Simulation summary

[transition-state theory on r2SCAN+rVV10] single Ti atom adsorbed at the B step edge (triangular microfacet) of Ir(111) (remark: this method missed its lab check on barriers): ledge-diffusion hop rate per path along the step bottom at 25 °C = 360000 s⁻¹, ledge-diffusion hop rate per path along the step bottom at 100 °C = 8.3e+06 s⁻¹, ledge-diffusion hop rate per path along the step bottom at 250 °C = 2.9e+08 s⁻¹, ledge-diffusion hop rate per path along the step bottom at 400 °C = 2.1e+09 s⁻¹
[transition-state theory on RPBE with PBEsol's prefactor] single Pt adatom at a square-microfacet (A-type) step on the Rh(111) surface (remark: the same calculation in r2SCAN+rVV10 missed its lab check on barriers): ledge-diffusion hop rate per path along the step bottom at 25 °C = 240 s⁻¹, ledge-diffusion hop rate per path along the step bottom at 100 °C = 26000 s⁻¹, ledge-diffusion hop rate per path along the step bottom at 250 °C = 5.4e+06 s⁻¹, ledge-diffusion hop rate per path along the step bottom at 400 °C = 1.1e+08 s⁻¹
[transition-state theory on r2SCAN+rVV10 with PBEsol's prefactor] a single Mn adatom at a close-packed step of V(110) (remark: this method missed its lab check on barriers; functionals disagree on its spin): ledge-diffusion hop rate per path along the step bottom at 25 °C = 2.5e+09 s⁻¹, ledge-diffusion hop rate per path along the step bottom at 100 °C = 1.1e+10 s⁻¹, ledge-diffusion hop rate per path along the step bottom at 250 °C = 6.3e+10 s⁻¹, ledge-diffusion hop rate per path along the step bottom at 400 °C = 1.6e+11 s⁻¹
[transition-state theory on RPBE with r2SCAN+rVV10's prefactor] single Pd atom adsorbed at the B step edge (triangular microfacet) of Ag(111) (remark: the same calculation in r2SCAN+rVV10 missed its lab check on barriers): ledge-diffusion hop rate per path along the step bottom at 25 °C = 4.1e+06 s⁻¹, ledge-diffusion hop rate per path along the step bottom at 100 °C = 5.6e+07 s⁻¹, ledge-diffusion hop rate per path along the step bottom at 250 °C = 1.1e+09 s⁻¹, ledge-diffusion hop rate per path along the step bottom at 400 °C = 5.9e+09 s⁻¹
[transition-state theory on r2SCAN+rVV10 with PBEsol's prefactor] single Hf adatom at a square-microfacet (A-type) step on the Ru(0001) surface (remark: this method missed its lab check on barriers; the slab's magnetism may be an artefact): ledge-diffusion hop rate per path along the step bottom at 25 °C = 32 s⁻¹, ledge-diffusion hop rate per path along the step bottom at 100 °C = 4900 s⁻¹, ledge-diffusion hop rate per path along the step bottom at 250 °C = 1.5e+06 s⁻¹, ledge-diffusion hop rate per path along the step bottom at 400 °C = 3.5e+07 s⁻¹
[transition-state theory on PBEsol with r2SCAN+rVV10's prefactor] single Au adatom at a square-microfacet (A-type) step on the Zn(0001) surface (remark: the same calculation in r2SCAN+rVV10 missed its lab check on barriers): ledge-diffusion hop rate per path along the step bottom at 25 °C = 2.7e+06 s⁻¹, ledge-diffusion hop rate per path along the step bottom at 100 °C = 4.1e+07 s⁻¹, ledge-diffusion hop rate per path along the step bottom at 250 °C = 9e+08 s⁻¹, ledge-diffusion hop rate per path along the step bottom at 400 °C = 5e+09 s⁻¹